{"formula": "Co3Cu4", "sg": "R3m", "case": "Au substituting for Cu (site 3 of 4), 25% Au", "xc": "DFT-PBEsol", "cell parameter a [Å]": 2.582, "c-axis lattice parameter [Å]": 43.79, "average of the 12 shortest interatomic distances from the doping site [Å]": 2.675, "relative change in volume per atom [%]": 10.26}
{"formula": "FeNi7 intermetallic", "sg": "P-6m2, no. 187", "xc": "DFT-r2SCAN", "enthalpy of formation [eV atom⁻¹]": 0.02}